BiSbBr₆ [C2]
functional: PBE0
remark: doubtful: it includes the strain energy of another functional's geometry
ΔE_mix vs. C2/m BiBr₃ and C2/m SbBr₃: 0.252 meV/atom